Simulation summary

crystal  space group  theory  result
K2CeInCl8  #10  r²SCAN+U shifted to the HSE06 gap  RI at 589 nm (vibration direction 35° from a) 1.60; n (E ∥ b, λ = 589 nm) 1.65; principal index of refraction at λ = 589 nm with vibration direction 37° from c 1.67
Ni2MnF6  P-31m  r²SCAN+U shifted to the HSE06 gap  refractive index at 589 nm (E ⊥ c) 1.57; n (E ∥ c, λ = 589 nm) 1.55
C2H7N4NaO2  #62  r²SCAN+rVV10 shifted to the HSE06 gap  index of refraction for a-polarized light (589 nm) 1.69; n (E ∥ b, λ = 589 nm) 1.50; n (E ∥ c, λ = 589 nm) 1.71
TlSnS3  #2  r²SCAN+rVV10 shifted to the HSE06 gap  n (λ = 589 nm, E at 3° to b) 2.67; index of refraction for 589 nm light polarized perpendicular to the bc-plane 2.90; principal index of refraction at λ = 589 nm with vibration direction 23° from c 3.11
SrPb4Se5  #71  r²SCAN+rVV10 shifted to the HSE06 gap  index of refraction for a-polarized light (589 nm) 4.50; n (E ∥ b, λ = 589 nm) 4.95; n (E ∥ c, λ = 589 nm) 4.30
La3Al2TiO9  #12  r²SCAN+U shifted to the HSE06 gap  principal index of refraction at λ = 589 nm with vibration direction 29° from c 2.23; RI at 589 nm (vibration direction 29° from a) 2.37; n (E ∥ b, λ = 589 nm) 2.47
BaPdP2O7  #62  r²SCAN shifted to the HSE06 gap  index of refraction for a-polarized light (589 nm) 1.80; n (E ∥ b, λ = 589 nm) 1.74; n (E ∥ c, λ = 589 nm) 1.82
C8H5NiS5  #4  r²SCAN+rVV10 shifted to the HSE06 gap  n (E ∥ b, λ = 589 nm) 1.84; RI at 589 nm (vibration direction 12° from a) 2.02; principal index of refraction at λ = 589 nm with vibration direction 21° from c 4.98